| formula | symmetry | case | functional | atomic volume [Å^3/atom] |
|---|---|---|---|---|
| LiRhSe2 | P-3m1 | at a pressure of 8 GPa | DFT-PBEsol | 16 |
| BaSrMnVO6 | F-43m | - | PET-OMat-S (machine-learned potential) | 12 |
| Ba2AlSnP | P2_1/m | - | DFT-r2SCAN | 35 |
| Sc3VIr4 | R-3m | - | SevenNet-0 (machine-learned potential) | 16 |